Calculated properties

transition-state theory on rev-vdW-DF2//r2SCAN+rVV10 run on SiO₂ (amorphous, dried, strained exposed Si, 1.4 free OH/nm²), MoO2Cl2 adsorbed on a full inhibitor layer of aniline (bound by aniline → C6H6N* + H*; 1.4 per nm²), 1.45 nm² supercell, gas pressure 10 Pa (remark: not checked against measurements; one patch of a glass that a learned potential made; the slab has a lower form; with estimated vibrations) finished: base-10 logarithm of the equilibrium fractional coverage of the intact adsorbate at 400 °C, without reactions = -10.4